TASK predicts that Si₄P₄SeS in No. 8 has a calculated E_g,dir^TASK − E_g,fund^TASK of 0.00 eV. TASK gives BaLu₂O₄ in No. 62 a calculated E_g,dir^TASK − E_g,fund^TASK of 0.00 eV.